{"compound": "CuAuGa₂Se₄", "space_group": "I-42m", "method": "r²SCAN", "number of electrons in occupied 4p states per Ga atom": 1.7, "number of electrons in occupied 4p states per Se atom": 4.6, "band center ε_4p − EF of occupied Se states [eV]": -3.99}
{"compound": "LiInZrBr6", "space_group": "P-31c", "method": "r2SCAN+rVV10", "effective mass of electrons in the (001) plane [m₀]": 1.5, "electron effective mass along the c axis [m₀]": 1.0}
{"compound": "Cs₄(O₂)₆Br", "space_group": "Im-3", "method": "r²SCAN", "magnetization M [μ_B/atom]": 0.18}
{"compound": "La₂Pd₄SnGe₃", "space_group": "P-4m2", "method": "r²SCAN", "electronic density of states at the Fermi level N(EF) [per eV per atom]": 0.60}
{"compound": "Cs₂SrZn₂S₄", "space_group": "C2/m", "method": "HSE", "theoretical band gap [eV]": 3.49}
{"compound": "Zn₂Ga₆Al", "space_group": "R3", "method": "r²SCAN", "abs. cross section per particle volume (small sphere in water, 400–700 nm) [μm²/μm³]": 4.3, "abs. cross section per particle volume (small sphere in water, 700–1350 nm) [μm²/μm³]": 1.2}
{"compound": "LiMnPa₂Se₆", "space_group": "R3", "method": "r2SCAN+rVV10", "formation energy relative to the convex hull [meV per atom]": 83, "atomisation energy per atom [eV per atom]": 4.85, "ρ_calc [g cm⁻³]": 6.34, "formation energy per atom including spin-orbit coupling [eV per atom]": -1.358}
{"compound": "LaGa4Al", "space_group": "Cmcm", "method": "r²SCAN", "modulus of rigidity [GPa]": 25.9, "Young's modulus [GPa]": 68.8, "Poisson coefficient": 0.33, "ρ_calc [g cm⁻³]": 6.09, "hydrostatic bulk modulus [GPa]": 67.0, "elastic anisotropy index Aᵁ": 0.72}
{"compound": "MnH₂I₄", "space_group": "P-1", "method": "r2SCAN+U+rVV10", "electron band mass [m₀]": 1.80}
{"compound": "Sc₂TaRh₅B₂", "space_group": "P4/mbm", "method": "r²SCAN", "number of electrons in occupied 2p states per B atom": 2.5, "band center ε_2p − EF of occupied B states [eV]": -4.63}
{"compound": "MnRuAl2", "space_group": "P4/mmm", "method": "r²SCAN", "plasma energy ħω_p [eV]": 3.21, "rms electron group velocity at EF [×10⁵ m/s]": 4.84, "product of electrical resistivity ρ and carrier mean free path λ [×10⁻¹⁶ Ω m²]": 24.2, "ħω_p,min [eV]": 3.05, "plasma frequency along the direction where it is highest [eV]": 3.29, "resistivity × MFP along the best axis [×10⁻¹⁶ Ω m²]": 21.5}
{"compound": "CsSn", "space_group": "I4₁/acd", "method": "r2SCAN shifted to the HSE06 gap", "theoretical absorption onset energy minus bandgap [eV]": 0.16, "direct absorption onset at α = 10 μm⁻¹ [eV]": 1.73, "direct absorption coefficient at 589 nm [per μm]": 25, "ideal PCE at 0.5 μm absorber thickness (direct transitions only) [%]": 29.1}